First-principles data

Formula & Space group & System & Theory & Remark & Surface energy [J/m^2] \\
\hline
CoAu & P4/mmm, no. 123 & (110) facet, 5.9-Å-thick slab & r2SCAN meta-GGA & doubtful: it includes the strain energy of another functional's geometry & 1.38 \\